Simulation summary

W vacancy in free-standing monolayer 2H-WS₂ under 2% biaxial tensile strain by rev-vdW-DF2 -> most stable charge with Fermi level in mid gap 0.00 e
W-substitutional Os in freestanding ML 2H-WSe₂ by rev-vdW-DF2 -> most stable charge with Fermi level in mid gap 0.00 e